First-principles data

With HSE06 hybrid DFT, we obtain for HfTaIr6 (space group Fm-3m) a calculated electronic band gap of 0.0 eV.
Calculations on the (11-20) surface of CaCoNi2Ga4 (space group R-3m) (8.0 Å film) with HSE12s yield a calculated electronic band gap of 0.0 eV.
Experimentally, bulk LaAlO3 (perovskite) has a band gap of 5.6 eV (d-state bandgap). With HSE06 hybrid DFT, we obtain for the (001) surface of LaAlO3 (space group C2/c) (11.3 Å film) a calculated electronic band gap of 4.6 eV.
With DFT-LDA, we obtain for hexagonal Mn3Ni(0001) (space group P63/mmc) (3.9 Å film) a calculated electronic band gap of 0.0 eV.
With DFT-LDA, we obtain for a thin (11-20)-oriented layer of Al5Co2NiRu2 (about 8 Å thick (on the ordered crystal's own axes)) a calculated electronic band gap of 0.0 eV.
With LAK, we obtain for tetragonal Pt2SSe (space group P4/mmm) a calculated electronic band gap of 0.0 eV.
Calculations on the (110) surface of MgHgSe2 (space group I-42d) (6.4 Å film) with r2SCAN meta-GGA yield a calculated electronic band gap of 2.0 eV.
Calculations on trigonal Cd6Se5Te(10-10) (space group P31m) (19.6 Å film) with r2SCAN meta-GGA yield a calculated electronic band gap of 1.4 eV.